Calculated properties

We ran r2SCAN+rVV10 on I-for-H exchanged 4H-SiC(000-1) (12.2 per nm²) starting from one H on every top C (0.98 nm² slab cell) (remark: a rebuilt layer, which a real surface needn't reach; from a provisional projection; on the hexagonally stacked one of this polytype's two terraces) and found that its mean I-Si ICOHP (added I bonded to 1 Si) is -5.73 eV and its mean I-Si bond order ICOBI (added I bonded to 1 Si) is 0.95.